Task: estimate the r2SCAN+rVV10 result for HF on hydroxyl-covered α-Al2O3 (0001) with μ1-OH and bridging OH densities of 5.1 and 5.1 nm⁻², respectively (0.73 intact molecules per nm²) (remark: not checked against measurements; at best metastable, as a reacted form is lower in r2SCAN+rVV10).
Answer: E_slab+ads − E_slab − E_ads,free -0.92 eV

Q: What does r2SCAN give for N on O's site in amorphous Ga-Zn oxide (Ga:Zn = 2:1) (at an O site originally bonded to Ga at 1.84 Å, Ga at 1.86 Å, Ga at 1.87 Å) (remark: a learned potential made the glass; not checked against measurements, and a related check on crystals missed; one site in one model)?
A: The incorporation energy of ½N2 into the O vacancy (initial charge 0, final charge -1, Fermi energy at the CBM, negative if exothermic) is -1.26 eV and the incorporation energy of ½N2 into the O vacancy (initial charge +2, final charge -1, Fermi energy at the CBM, negative if exothermic) is -2.58 eV.